| Compound | Space group | Case | Theory | Theoretical electronic band gap [eV] |
|---|---|---|---|---|
| Cs2BaSn2S4 | C2/m | (010) surface, 6.2 Å film | DFT-HSE06 | 2.40 |